DFT results

Calculations on Ga4NPAs2 (space group C2) with HSE06 hybrid DFT (remark: doubtful: it includes the strain energy of another functional's geometry) yield an energy relative to the ordered P-4m2 structure of -3.769 meV/atom.
Calculations on In4STe5 (space group C2/m) with optB88-vdW yield a density of states within about 0.2 eV of the Fermi energy of 0.429 states/eV per atom.
Calculations on FePdP (space group P4/nmm) with PET-OMat-S (machine-learned potential) yield a C44 of 33.26 GPa, a Voigt-Reuss-Hill Poisson ratio ν_VRH of 0.362, an isotropic aggregate VP of 5.452 km s⁻¹, a polycrystalline shear wave velocity of 2.538 km s⁻¹ and a θD^el of 362.6 K.
Calculations on Pd2AuTe6 (space group P-31m) (-1.2% biaxial strain in the (0001) plane) with DFT (PBEsol) yield an elastic strain energy of 2.644 meV/atom and a mean in-plane stress (negative in compression) of -1.423 GPa.
With HSE06 hybrid DFT, we obtain for Cd4Mg3S2Se5 (space group R3m) (+2.4% biaxial strain in the (11-20) plane) (remark: doubtful: two programs disagree under PBEsol) an average nearest-neighbor distance ⟨dNN⟩ of 2.752 angstrom.
Calculations on Sc4In3N7 (space group I4mm) with PET-OMat-S+D3(BJ) (machine-learned potential) (remark: without LO-TO splitting) yield a highest Γ-point phonon frequency of 630 cm⁻¹.
With PET-OMat-S (machine-learned potential), we obtain for Ni3AuSn2 (space group P6/mmm) a bulk elastic modulus of 123 GPa.
Calculations on ZrSn3S5Te3 (space group P3m1) (at 0.5 GPa) with rev-vdW-DF2 yield a volume of 26 Å3/atom.